{"formula": "K2PrNpO6", "sg": "Fm-3m", "xc": "HSE06", "remark": "4f levels left out", "calculated band-gap energy [eV]": 3.2}
{"formula": "CsK2NpO4", "sg": "C2/m", "xc": "r²SCAN", "calculated band-gap energy [eV]": 1.0}
{"formula": "BGd3O3S3", "sg": "P-1", "xc": "HSE06", "calculated band-gap energy [eV]": 2.4}
{"formula": "C24H16Cl4I2N4O4Ru2", "sg": "P-1", "xc": "HSE06", "calculated band-gap energy [eV]": 3.2}
{"formula": "Br2CdCl6Na6", "sg": "Fm-3m", "xc": "r2SCAN+rVV10", "calculated band-gap energy [eV]": 4.8}
{"formula": "SrBi2O3(TeO3)", "sg": "R3", "xc": "HSE06", "calculated band-gap energy [eV]": 3.7}
{"formula": "CoGe2Rh4", "sg": "R-3m", "xc": "r²SCAN", "calculated band-gap energy [eV]": 0.0}
{"formula": "CaLa4Ru2", "sg": "P21/m", "xc": "r²SCAN", "calculated band-gap energy [eV]": 0.0}
{"formula": "GaSb2Ti6", "sg": "P-62m", "xc": "r²SCAN", "calculated band-gap energy [eV]": 0.0}
{"formula": "BiMgO3", "sg": "R-3", "xc": "HSE06", "calculated band-gap energy [eV]": 1.8}
{"formula": "C9H9N3O4", "sg": "P-1", "xc": "HSE06", "calculated band-gap energy [eV]": 5.0}
{"formula": "ScAg2Zn", "sg": "F-43m", "xc": "r²SCAN", "calculated band-gap energy [eV]": 0.0}
{"formula": "AlF6NaPb", "sg": "P-31c", "xc": "HSE06", "calculated band-gap energy [eV]": 6.7}
{"formula": "C28H16N4O2S2", "sg": "P-1", "xc": "r2SCAN+rVV10", "calculated band-gap energy [eV]": 0.4}
{"formula": "FeNi4Zn", "sg": "C2/m", "xc": "HSE06", "calculated band-gap energy [eV]": 0.0}
{"formula": "F6OZn4", "sg": "P63mc", "xc": "r²SCAN", "calculated band-gap energy [eV]": 3.0}
{"formula": "FeGeNi2O6", "sg": "P1", "xc": "HSE06", "calculated band-gap energy [eV]": 2.0}
{"formula": "Li4NdSe8Tm3", "sg": "R-3m", "xc": "HSE06", "remark": "4f levels left out", "calculated band-gap energy [eV]": 2.4}
{"formula": "C12H12N2O8U", "sg": "P-1", "xc": "HSE06", "calculated band-gap energy [eV]": 4.0}
{"formula": "Cs2(AsF6)F2", "sg": "C2/m", "xc": "HSE06", "calculated band-gap energy [eV]": 4.4}
{"formula": "Ga2Pd4ScY", "sg": "P-6m2", "xc": "r²SCAN", "calculated band-gap energy [eV]": 0.0}
{"formula": "Cl7KMg2Rb2", "sg": "I4/mmm", "xc": "HSE06", "calculated band-gap energy [eV]": 6.2}
{"formula": "C16H13FO3S", "sg": "P-1", "xc": "HSE06", "calculated band-gap energy [eV]": 4.2}
{"formula": "Li3S8Sc3Zr", "sg": "R-3m", "xc": "HSE06", "calculated band-gap energy [eV]": 2.2}